Simulation summary

B2 nickel monoaluminide [Pm-3m], on the lattice of RuAl by RPBE → magnetization M 0.0 μB/atom
Zr2TiGeO8 [Cm] by DFT-LDA → calculated lowest direct band-gap energy E_dir 2.847 eV